Simulation summary

[LAK on r2SCAN geometries] melt-quenched amorphous InGaZnO4 (quench rate 270 K/ps), O atom (bonded to 2 In and 1 Ga; 2.99 Å from the defect) at an O vacancy (charge +2; the missing O was bonded to 1 In, 1 Ga and 1 Zn; nearest metals In at 1.9 Å, Zn at 2.0 Å, Ga at 2.5 Å, Ga at 3.1 Å and Ga at 3.3 Å) (remark: such values missed their lab check; a learned potential made the glass; the sign means little, as η is near 1): oxygen-17 quadrupolar coupling C_Q = -4.35 MHz